[mBEEF] LaNi2Ga (10-10) surface in P63/mmc, No. 194, 14.4 Å thin film: average DOS within approximately ±0.2 eV of the Fermi level = 0.684 states/eV per atom
[optB88-vdW] Zr4NbZn5 in P4/mmm, No. 123: average DOS within approximately ±0.2 eV of the Fermi level = 0.586 states/eV per atom
[r²SCAN+SOC] TaMo6 (100) surface in I4/mmm, No. 139, 4.7 Å thin film: average DOS within approximately ±0.2 eV of the Fermi level = 0.962 states/eV per atom
[r²SCAN+D3(BJ)-ATM+SOC] Ba2AuCuAs2 in P-6m2, No. 187: average DOS within approximately ±0.2 eV of the Fermi level = 0.070 states/eV per atom
[DFT-r2SCAN] CoSn2, (100) film, about 13 Å thick: average DOS within approximately ±0.2 eV of the Fermi level = 0.635 states/eV per atom
[DFT-HSE06] CaIrNiP2 (100) surface in I-4m2, No. 119, 7.9 Å thin film: average DOS within approximately ±0.2 eV of the Fermi level = 0.315 states/eV per atom
[HISS+SOC] Au4CuGa in Cmmm, No. 65: average DOS within approximately ±0.2 eV of the Fermi level = 0.230 states/eV per atom
[DFT-PBEsol] CoNi2Zn in R-3m, (11-20) surface, 3.8 Å film: average DOS within approximately ±0.2 eV of the Fermi level = 1.285 states/eV per atom, near-EF spin polarization = -69.17 %, highest spin moment of any atom = 1.947 μ_B
[r²SCAN+rVV10] Ti3FeIr2 (110) surface in P4/mmm, No. 123, 4.1 Å thin film: average DOS within approximately ±0.2 eV of the Fermi level = 1.011 states/eV per atom, near-EF spin polarization = -9.52 %, highest spin moment of any atom = 2.728 μ_B
[SCAN+rVV10] SrAg2Al2 in I4/mmm, (100) surface, 4.3 Å film (remark: doubtful): average DOS within approximately ±0.2 eV of the Fermi level = 0.705 states/eV per atom
[DFT-r2SCAN] AlBiS2 (001) surface in P2/c, No. 13, 11.8 Å thin film: average DOS within approximately ±0.2 eV of the Fermi level = 0.149 states/eV per atom
[DFT-r2SCAN] Ca2MgPt2 (100) surface in Immm, No. 71, 8.6 Å thin film (remark: doubtful): average DOS within approximately ±0.2 eV of the Fermi level = 0.420 states/eV per atom
[DFT-PBEsol] CaLa2Ru in C2/m, No. 12: average DOS within approximately ±0.2 eV of the Fermi level = 0.756 states/eV per atom, VRH shear modulus G = 14.20 GPa, Young's modulus (Voigt–Reuss–Hill average) = 36.76 GPa, Voigt-Reuss-Hill Poisson ratio ν_VRH = 0.294, longitudinal sound speed in the polycrystalline material = 2.906 km s⁻¹, S-wave velocity of the polycrystalline material = 1.570 km s⁻¹
[DFT-PBEsol] W2MoVO8 (010) surface in Cmmm, No. 65, 10.2 Å thin film (remark: doubtful): average DOS within approximately ±0.2 eV of the Fermi level = 0.406 states/eV per atom, near-EF spin polarization = -0.16 %, highest spin moment of any atom = 1.020 μ_B
[DFT-HSE06] Sc3Zr2N4 (10-11) surface in R-3m, No. 166, 8.3 Å thin film: average DOS within approximately ±0.2 eV of the Fermi level = 0.442 states/eV per atom
[DFT-r2SCAN] MnAu2Sn6 (001) surface in Immm, No. 71, 14.3 Å thin film (remark: doubtful): average DOS within approximately ±0.2 eV of the Fermi level = 0.447 states/eV per atom
[DFT-r2SCAN] Sc8AgGa2 (110) surface in C2/m, No. 12, 4.4 Å thin film: average DOS within approximately ±0.2 eV of the Fermi level = 1.408 states/eV per atom
[rev-vdW-DF2] MnS2 in P63mc, No. 186, 2D slab, 2-layer: average DOS within approximately ±0.2 eV of the Fermi level = 0.439 states/eV per atom, near-EF spin polarization = -20.10 %, highest spin moment of any atom = 2.713 μ_B
[DFT-PBEsol] Ta5Pt (010) surface in Cmmm, No. 65, 6.7 Å thin film: average DOS within approximately ±0.2 eV of the Fermi level = 1.149 states/eV per atom
[DFT-HSE06] MgIr2 (10-10) surface in P63/mmc, No. 194, 4.5 Å thin film: average DOS within approximately ±0.2 eV of the Fermi level = 0.412 states/eV per atom
[DFT-PBEsol] ZrPd7As2 (100) surface in I4/mmm, No. 139, 8.1 Å thin film: average DOS within approximately ±0.2 eV of the Fermi level = 0.488 states/eV per atom
[N12] IrRh4 in R-3m, No. 166: average DOS within approximately ±0.2 eV of the Fermi level = 1.310 states/eV per atom
[DFT-HSE06] Ru4Rh3 (0001) surface in P63/m, No. 176, 6.4 Å thin film: average DOS within approximately ±0.2 eV of the Fermi level = 1.143 states/eV per atom
[DFT-PBEsol] Ni3Sn in P63/mmc, (10-10) surface, 13.6 Å film: average DOS within approximately ±0.2 eV of the Fermi level = 0.912 states/eV per atom